At the r2SCAN+rVV10 level, Im-3m Na(111) on P63/mmc LiNbO2(0001) (remark: this method failed a lab check: work of separation) shows a work of separation of 0.783 J/m².